We ran PBEsol on Ca2YGa6 in No. 191 and found that its heat of formation is -0.55 eV per atom.

We ran r2SCAN on a neutral vacancy on the carbon sublattice in GeSi6C in No. 25 (32 atoms/cell) and found that its mean radial displacement of the defect's first coordination shell (positive outward) is 0.155 Å and its maximum host-atom displacement Δr_max is 0.297 Å.

When the (11-20) surface plane of InAl4P3Sb2 in No. 160 (film thickness 6.2 Å) is calculated with PBEsol, the electron affinity χ is 5.01 eV.

We ran OFR2 on a tantalum atom occupying a hafnium lattice site in Hf2Si in No. 140 (substitution level 1/16) and found that its average DOS within approximately ±0.4 eV of the Fermi level is 0.426 states/eV per atom.

We ran r2SCAN on the (010) surface plane of Sb3Te2Se2 in No. 12 (film thickness 10.7 Å) (remark: doubtful) and found that its electron work function is 4.47 eV.

We ran SevenNet-l3i5 (machine-learned potential) on a selenium atom occupying an oxygen lattice site (next to 2 Ge and 1 Ti) in TiGeO4 in No. 26 (substitution level 1/16) and found that its substitutional energy is 2.60 eV.

We ran HSE06 on the (10-10) surface of Ti3Co2Ga3 in P-62m (22.8 Å film) and found that its average DOS within approximately ±0.2 eV of the Fermi level is 0.368 states/eV per atom.

When the (100) surface plane of Ga3Al2P3Sb2 in No. 44 (film thickness 4.0 Å) is calculated with HSE06, the ⟨dNN⟩ is 2.360 Å, the film thickness (nucleus to nucleus) is 3.016 Å and the shortest interatomic distance is 2.287 Å.